Computed values

PET-OMat-S (machine-learned potential) predicts that Ba₂Pt₃CuSn₄ (P4̄m2, #115) (at 0.5 GPa) has an atomic volume of 24.6 Å3/atom. DFT-LDA predicts that NaBrF₂ (R3̄m, #166) (at 5 GPa) has an atomic volume of 15.0 Å3/atom.